Within r2SCAN meta-GGA, Ge at the Cu position (Ge_{Cu}) in La2Cu2O5 in Pbam (1 in 8) is found to have a cell length a of 5.461 Å, a b-axis length of 10.55 Å, a c-axis lattice parameter of 3.925 Å, a ⟨d⟩ from the doped site to its 4 NNs of 1.825 Å and a volumetric strain based on volume per atom of 1.646 %.
Within DFT (PBEsol), Na5CuAs2 in C2/m is found to have a cell length a of 8.693 Å, a b-axis length of 5.021 Å, a c-axis lattice parameter of 8.682 Å, a mass per unit volume of 3.053 g cm⁻³, a mean nearest-neighbor separation of 2.747 Å and a mean bond length at the Cu site for 2-fold coordination of 2.284 Å.
Within r2SCAN meta-GGA, Ti substituting for V in VW3Cr4 in P4/mmm (1 in 4) is found to have a cell length a of 2.994 Å, a c-axis lattice parameter of 11.94 Å, a ⟨d⟩ from the doped site to its 8 NNs of 2.590 Å and a volumetric strain based on volume per atom of 0.608 %.
Within DFT (PBEsol), tetragonal spinel NiRh2O4 is found to have a cell length a of 5.968 Å and a c-axis lattice parameter of 8.387 Å.
S at the N position (S_{N}) in Ba3NiN2O in P4/mmm (1 in 8) was studied in r2SCAN meta-GGA, where its cell length a equals 4.092 Å, its c-axis lattice parameter equals 9.276 Å, its mean distance between the dopant and the closest atom equals 2.108 Å and its volumetric strain based on volume per atom equals 3.484 %.
A 2D form of In8S11Br was studied in DFT (PBEsol), where its cell length a equals 7.866 Å, its b-axis length equals 12.87 Å and its thickness between the outermost atoms equals 7.417 Å.
Ag at the Ni position (Ag_{Ni}) in ZrIr2Ni in P4/mmm (1 in 8) was studied in r2SCAN meta-GGA, where its cell length a equals 3.952 Å, its c-axis lattice parameter equals 3.815 Å, its ⟨d⟩ from the doped site to its 12 NNs equals 2.810 Å and its volumetric strain based on volume per atom equals 1.237 %.
Sb substituting for Ru (site 1 of 2) in 9R-BaRuO3 in R-3m (1 in 6) was studied in r2SCAN meta-GGA, where its cell length a equals 5.786 Å, its c-axis lattice parameter equals 21.85 Å, its ⟨d⟩ from the doped site to its 6 NNs equals 1.997 Å and its volumetric strain based on volume per atom equals 2.583 %.
Within r2SCAN meta-GGA, Si4GeSn3 in Cmm2 is found to have a cell length a of 8.247 Å, a b-axis length of 8.349 Å and a c-axis lattice parameter of 5.932 Å.
Within r2SCAN meta-GGA, Ge at the Si position (Ge_{Si}) in V2SiO5 in I4_1/amd (1 in 4) is found to have a cell length a of 5.401 Å, a c-axis lattice parameter of 12.44 Å, a ⟨d⟩ from the doped site to its 4 NNs of 1.727 Å and a volumetric strain based on volume per atom of 1.598 %.
RuCo2CuAl4 in P4/mmm was studied in r2SCAN meta-GGA, where its cell length a equals 4.111 Å and its c-axis lattice parameter equals 5.775 Å.
GaAl6P2As5 in R3m was studied in r2SCAN meta-GGA, where its cell length a equals 3.972 Å and its c-axis lattice parameter equals 68.13 Å.
Se at the Te position (Se_{Te}) in Mo2S3Te in P-3m1 (1 in 6) was studied in r²SCAN+D3(BJ), where its cell length a equals 3.244 Å, its c-axis lattice parameter equals 25.57 Å, its ⟨d⟩ from the doped site to its 3 NNs equals 2.516 Å and its volumetric strain based on volume per atom equals -0.814 %.
Within r2SCAN meta-GGA, Pb at the Ag position (Pb_{Ag}) in Co2NiAg in I4/mmm (1 in 9) is found to have a cell length a of 3.590 Å, a c-axis lattice parameter of 7.813 Å, a ⟨d⟩ from the doped site to its 12 NNs of 2.668 Å and a volumetric strain based on volume per atom of 1.278 %.
Within r2SCAN meta-GGA, Na at the Ba position (Na_{Ba}) (12-fold site) in Ba2Nb2O7 in P2_1 (1 in 8) is found to have a cell length a of 4.001 Å, a b-axis length of 6.038 Å, a c-axis lattice parameter of 13.70 Å and a volumetric strain based on volume per atom of -0.673 %.
InGa5Al2N8 in P-42m was studied in r2SCAN meta-GGA, where its cell length a equals 4.531 Å and its c-axis lattice parameter equals 9.038 Å.
Within r²SCAN+D3(BJ), Cd at the Ga position (Cd_{Ga}) in GaS2 in P-1 (1 in 12) is found to have a cell length a of 3.671 Å, a b-axis length of 5.042 Å, a c-axis lattice parameter of 7.601 Å, a ⟨d⟩ from the doped site to its 4 NNs of 2.554 Å and a volumetric strain based on volume per atom of 1.736 %.
Sc4Sb2AsTe in P2/m was studied in r2SCAN meta-GGA, where its cell length a equals 7.081 Å, its b-axis length equals 4.076 Å and its c-axis lattice parameter equals 7.090 Å.
SnGe3Se8 in C2 was studied in HSE06 hybrid DFT, where its cell length a equals 8.596 Å, its b-axis length equals 9.697 Å, its c-axis lattice parameter equals 8.599 Å, its mass per unit volume equals 4.487 g cm⁻³, its mean nearest-neighbor separation equals 2.380 Å and its conventional unit-cell parameter β equals 90.02 °.
Within r2SCAN meta-GGA, Mo8Cr in I4/mmm is found to have a cell length a of 9.357 Å, a c-axis lattice parameter of 3.125 Å, a mass per unit volume of 9.950 g cm⁻³, a mean nearest-neighbor separation of 2.679 Å and a mean bond length at the Mo site for 8-fold coordination of 2.707 Å.
AuCuSn2 in P3m1 was studied in r2SCAN meta-GGA, where its cell length a equals 4.255 Å and its c-axis lattice parameter equals 21.11 Å.
MnPt8 in I4/mmm was studied in r2SCAN meta-GGA, where its cell length a equals 8.331 Å and its c-axis lattice parameter equals 3.925 Å.
Within r2SCAN meta-GGA, Li at the Pt position (Li_{Pt}) (next to 11 Pt and 1 Ti) in TiPt8 in I4/mmm (12.5% Li) is found to have a cell length a of 8.306 Å, a c-axis lattice parameter of 3.874 Å, a ⟨d⟩ from the doped site to its 12 NNs of 2.750 Å and a volumetric strain based on volume per atom of -2.039 %.
Within r2SCAN meta-GGA, Ti4WIn3 in P4/mmm is found to have a cell length a of 3.215 Å and a c-axis lattice parameter of 14.18 Å.
RuCoAl in F-43m was studied in r2SCAN meta-GGA, where its cell length a equals 5.717 Å.
Zn substituting for Mg in Ba2MgMoO6 in Fm-3m (1 in 4) was studied in r2SCAN meta-GGA, where its cell length a equals 8.101 Å, its ⟨d⟩ from the doped site to its 6 NNs equals 2.126 Å and its volumetric strain based on volume per atom equals 0.207 %.
Ti3VTe6 in R-3 was studied in r2SCAN meta-GGA, where its cell length a equals 6.760 Å and its c-axis lattice parameter equals 19.55 Å.
Within r2SCAN meta-GGA, Si at the N position (Si_{N}) in rock salt YN in Fm-3m (1 in 27) is found to have a cell length a of 4.933 Å, a ⟨d⟩ from the doped site to its 6 NNs of 2.640 Å and a volumetric strain based on volume per atom of 2.319 %.
Within DFT (PBEsol), a (110) film of SnAs (about 12 Å thick) is found to have a cell length a of 4.042 Å, a b-axis length of 5.716 Å, a mean nearest-neighbor separation of 2.746 Å and a thickness between the outermost atoms of 10.06 Å.
Within DFT (PBEsol), F substituting for Cl (site 1 of 2) in RbICl6 in C2/m (1 in 24) (remark: doubtful: the cells may differ in a second way, such as a distortion that only some of them made, so their differences needn't come from the stated change) is found to have a cell length a of 9.542 Å, a b-axis length of 8.528 Å, a c-axis lattice parameter of 7.864 Å and a volumetric strain based on volume per atom of 2.800 %.
Nb at the Ta position (Nb_{Ta}) (next to 4 Ge and 1 Si) in Ta2V2GeSi in P4mm (1 in 8) was studied in r2SCAN meta-GGA, where its cell length a equals 3.559 Å, its c-axis lattice parameter equals 7.034 Å, its ⟨d⟩ from the doped site to its 5 NNs equals 2.635 Å and its volumetric strain based on volume per atom equals 0.131 %.
V6RuPd in Pm-3 was studied in r2SCAN meta-GGA, where its cell length a equals 4.760 Å.